Compound & Symmetry & Functional & Magnetization M [μB per atom] \\
\hline
Bi₂CoFeO₆ & P4mm, #99 & DFT-r2SCAN & 0.00 \\
Ba₃Cd₂P₄ & C2/m, #12 & r²SCAN+rVV10 & 0.00 \\